Simulation summary

## Fe3O2F5 in C2
r2SCAN+U results
density: 4.31 g/cm3

## LaZnPO in #166
PBE results
volume: 18.7 A^3/atom

## CrVO4 in C2/m
r2SCAN+U results
maximum local magnetic moment: 2.35 μB
Js: 0.00 T
energy change from FM to the most stable non-FM ordering: -9.6 meV per magnetic atom
measured: CrVO4 (Cmcm): ordered moment 2.1 μB (for Cr, 4.2 K)

## Sc3PS3 in #47
r2SCAN+rVV10 results
magnetic moment: 0.00 μB per atom

## SrBe2N2 in #140, non-spin-polarized
r2SCAN results
modulus of elasticity in shear: 75 GPa
Young's modulus (Y): 184 GPa

## BaLuFe3O7 in #149
r2SCAN results
magnetic moment: 0.00 μB per atom

## TaBe2B5 in P-4m2
r2SCAN results
magnetic moment: 0.00 μB per atom

## MoNiPt in Imm2
r2SCAN results
volume: 13.7 A^3/atom

## LaAcNiO4 in #107
r2SCAN+U+rVV10 results
density: 8.33 g/cm3
energy above the convex hull of competing phases: 6 meV per atom

## EuThF6 in #187
r2SCAN results
density: 7.53 g/cm3
energy above the convex hull of competing phases: 27 meV per atom
crystal binding energy relative to isolated atoms: 5.95 eV/atom
DOS(EF): 1.00 per eV per atom

## CsMo3Te3 in P63/m
r2SCAN+rVV10 results
heat of formation: -0.61 eV/atom

## RbAgSe in #63
HSE06 results
calculated min. direct gap: 3.05 eV

## AuBe5 in #216
r2SCAN results
magnetic moment: 0.00 μB per atom

## LiOCN in #8
PBE results
volume: 12.9 A^3/atom

## Sr2AuAs in #225
PBE results
density: 6.62 g/cm3
energy above the convex hull of competing phases: 8 meV per atom
crystal binding energy relative to isolated atoms: 3.28 eV/atom

## La2Si2O7 in #12
PBE results
density: 4.49 g/cm3
energy above the convex hull of competing phases: 43 meV per atom
crystal binding energy relative to isolated atoms: 6.75 eV/atom
measured: La2Si2O7 (monoclinic, P21/c): density 4.85 g/cm³

## MgFe(OH)4 in #164
r2SCAN+rVV10 results
volume: 8.0 A^3/atom

## NaAlO2 in Pna21
r2SCAN results
magnetic moment: 0.00 μB per atom

## EuF2 in #129
r2SCAN results
remark: the magnetic order is undecided
maximum local magnetic moment: 6.74 μB
Js: 1.83 T
energy change from FM to the most stable non-FM ordering: 0.0 meV per magnetic atom

## Ag3BiCl6 in #148
r2SCAN+rVV10 results
magnetic moment: 0.00 μB per atom

## La2ThSnS6 in #11
r2SCAN+rVV10 results
volume: 24.6 A^3/atom

## Rb2LiAlF6 in #166
r2SCAN results
density: 3.93 g/cm3
energy above the convex hull of competing phases: -23 meV per atom
crystal binding energy relative to isolated atoms: 4.66 eV/atom

## Ba2Cu5O6Br2 in Imm2
r2SCAN+rVV10 results
remark: the magnetic order is undecided
maximum local magnetic moment: 0.59 μB
Js: 0.04 T

## Cu2OCl2 in #141
PBE results
density: 3.71 g/cm3
energy above the convex hull of competing phases: 16 meV per atom
crystal binding energy relative to isolated atoms: 3.15 eV/atom
DOS(EF): 0.11 per eV per atom
measured: Cu2OCl2 (Fddd): density 4080 kg/m³